Calculated properties

pyrite-type germania (carriers: electrons) was studied in PBEsol, with HSE06's band energies, where its electron mobility from full matrix elements, along the best axis equals 630 cm²/(V s), its weighted electron mobility, the mobility times the density-of-states mass to the power 3/2 equals 65 cm²/(V s), its momentum relaxation time of electrons equals 81 fs, its size of the Seebeck coefficient with 10¹⁸ electrons per cm³, by that model equals 250 μV/K, its acoustic phonons' share of the electrons' resistance, to the nearest 5% equals 5 % and its electrons' density-of-states mass on HSE06's bands equals 0.22 mₑ.
delafossite silver aluminate (R3̄m) (carriers: electrons) was studied in PBEsol, with HSE06's band energies, where its electron mobility from full matrix elements, along the best axis equals 230 cm²/(V s), its electron mobility in the basal plane, where the crystal is tetragonal, trigonal or hexagonal equals 76 cm²/(V s), its electron mobility along c equals 230 cm²/(V s), its weighted electron mobility, the mobility times the density-of-states mass to the power 3/2 equals 68 cm²/(V s), its momentum relaxation time of electrons equals 39 fs and its size of the Seebeck coefficient with 10¹⁸ electrons per cm³, by that model equals 400 μV/K.